First-principles data

* monoclinic ZrO2 (space group P2_1/c), Sc–H complex (Sc_Zr–H_i), charge -1, spin 1/2, about C1 symmetry, nucleus: Zr with 7 O at 2.13 to 2.26 Å, with the most spin: r2SCAN on HSE06 geometries (remark: hardly checked against measurements for such a metal; this charge is never the stable one; much of the isotropic part may be the PAW potential's error; the isotropic part is numerically unsure by about 3 MHz; the orbital term is left out, and may be large; the isotropic part lacks core polarization; in a test radical the isotropic part was over 25% off the all-electron value) ⁹¹Zr isotropic hyperfine coupling constant 59.9 MHz